Computed values

crystal, case, theory, remark, result
amorphous phase of InGaZnO4, "reaction Zn-O + H2O → Zn-OH + H-O of one molecule with one Zn-O bond, for one 2.05 Å bond chosen for a low-energy transition state, attacked Zn bonded to 4 O, leaving O bonded to 2 Ga and 2 Zn at 99°, 113° and 126° to that bond", r2SCAN+rVV10, "barely checked against measurements; a learned potential made the glass; other bonds change too; probably about 0.2 eV too low, to judge by coupled cluster on molecules; the search is unsure in glasses with a metal", reaction barrier measured from the free molecule and the empty glass -0.04 eV; activation energy relative to the molecule's lowest-energy state next to the bond 1.17 eV
bare Mo(110) surface, "reaction Mo(MeCp)(CO)2(NO) → O* + C8H7MoNO2* (Mo(MeCp)(CO)2(NO) = dicarbonyl(methylcyclopentadienyl)(nitrosyl)molybdenum) at a full inhibitor layer of bis(dimethylamino)dimethylsilane (bound by SiMe2(NMe2)2 → SiC6H17N2* + ½ H2; 2.0 per nm²), less one molecule per cell,, 1.54 nm² periodic slab model", rev-vdW-DF2//r2SCAN+rVV10, "not checked against measurements; from a constrained structure, not a true saddle", "E_TS relative to the separated reactants -7.10 eV; ΔE_TS, inhibited minus uninhibited surface, each at its best site -0.95 eV"
a-Si3N4 with 4.3 NH2/nm² and 4.3 NH/nm², "reaction [C5H7O2]* + Ru(dmbd)(CO)3 → [C5H7O2]Ru(dmbd)(CO)2* + CO (Ru(dmbd)(CO)3 = tricarbonyl(2,3-dimethylbutadiene)ruthenium) at a full inhibitor layer of acetylacetone (enol) (bound by Hacac + NH2* → C5H7O2* + NH3; 3.4 per nm²), less one molecule per cell,, 1.16 nm² periodic slab model", ωB97M-V//r2SCAN+rVV10, not checked against measurements; an unconfirmed saddle; its edge-sharing tetrahedra may be unusually reactive; one patch of a glass that a learned potential made; the slab has a lower form, E_TS relative to the separated reactants 1.07 eV; E_a from the adsorbed state 1.93 eV
amorphous SiO2 with 4.1 OH per 100 Å² of surface, "reaction O-H* + Ru(chd)(CO)3 → O-Ru(CO)3(chd·H)* (Ru(chd)(CO)3 = tricarbonyl(1,3-cyclohexadiene)ruthenium) at a full inhibitor layer of acetic acid (bound by AcOH + OH* → C2H3O2* + H2O; 3.4 per nm²), 1.45 nm² periodic slab model", rev-vdW-DF2//r2SCAN+rVV10, not checked against measurements; one patch of a glass that a learned potential made; the slab has a lower form, "E_TS relative to the separated reactants 2.52 eV; E_a from the adsorbed state 3.15 eV; ΔE_TS, inhibited minus uninhibited surface, each at its best site 2.56 eV; ΔE_rxn (separated reactants → adsorbed products) 1.44 eV"